Simulation summary

Calculations on AlBN2 (space group P-4m2) (temperature: 300, grain: 20, mass of: B, mass: 27.0) with Boltzmann equation in r2SCAN, with B's mass set to 27 yield an off-diagonal share of the phonon thermal conductivity at room temperature from r2SCAN Boltzmann transport with one atomic species assigned a different mass of 0.28 %, a four-phonon contribution to the total scattering rate of heat-carrying phonons at room temperature with one element's mass modified (BTE, r2SCAN) of 3.1 %, a phonon mean free path at 50% cumulative lattice thermal conductivity at room temperature (BTE, r2SCAN, one element's mass changed) of 61.9 nm, a κ_L along a at room temperature (BTE, r2SCAN, one element's mass modified) of 69.51 W/m-K, a κ_l,b (300 K, BTE, r2SCAN, mass substitution on one element) of 69.51 W/m-K and a lattice thermal conductivity along the c axis at room temperature (BTE, r2SCAN, one element's mass modified) of 47.62 W/m-K.
Calculations on 2H-WTe2 (space group P63/mmc) (temperature: 300, mass of: Te, mass: 111.4) with Boltzmann equation in r2SCAN+rVV10, with Te's mass set to 111.4 (remark: relaxed again to a c axis 7% shorter than its try's) yield an off-diagonal share of the phonon thermal conductivity at room temperature from r2SCAN Boltzmann transport with one atomic species assigned a different mass of 0.00 %, a four-phonon contribution to the total scattering rate of heat-carrying phonons at room temperature with one element's mass modified (BTE, r2SCAN) of 4.0 %, a phonon mean free path at 50% cumulative lattice thermal conductivity at room temperature (BTE, r2SCAN, one element's mass changed) of 112.1 nm, a κ_L along a at room temperature (BTE, r2SCAN, one element's mass modified) of 27.63 W/m-K, a κ_l,b (300 K, BTE, r2SCAN, mass substitution on one element) of 27.63 W/m-K and a lattice thermal conductivity along the c axis at room temperature (BTE, r2SCAN, one element's mass modified) of 2.44 W/m-K.
Calculations on Mg3TeO6 (space group R-3) (temperature: 300, mass of: Mg, mass: 157.2) with Boltzmann equation in r2SCAN, with Mg's mass set to 157.2 yield an off-diagonal share of the phonon thermal conductivity at room temperature from r2SCAN Boltzmann transport with one atomic species assigned a different mass of 5.56 %, a four-phonon contribution to the total scattering rate of heat-carrying phonons at room temperature with one element's mass modified (BTE, r2SCAN) of 7.9 %, a phonon mean free path at 50% cumulative lattice thermal conductivity at room temperature (BTE, r2SCAN, one element's mass changed) of 84.1 nm, a κ_L along a at room temperature (BTE, r2SCAN, one element's mass modified) of 6.73 W/m-K, a κ_l,b (300 K, BTE, r2SCAN, mass substitution on one element) of 6.73 W/m-K and a lattice thermal conductivity along the c axis at room temperature (BTE, r2SCAN, one element's mass modified) of 6.04 W/m-K.